(100)-oriented Si slab with a 2×1 reconstruction and every dimer atom singly terminated by F, one impact of a neutral 50 eV Ar atom, normal incidence, b(F) = 1.28 Å and b(Si) = 1.26 Å, with F 1.5 Å above the top and Si at it, Ts = 0 K by r2SCAN+rVV10 on r2SCAN geometries (remark: not checked against measurements; not converged with the k-mesh; one trajectory, not a mean) => lasting energy change (of the relaxed slab and whatever left it, at rest, over the untouched slab and the free projectile) 10.13 eV